Calculated properties

1. CuBS2 (space group Pna21), (320) facet: r2SCAN+rVV10 surface energy 0.7 J/m²
2. K2Co3Ga13 (space group Pmma): r2SCAN+rVV10 shear modulus 39 GPa, Young's modulus 95 GPa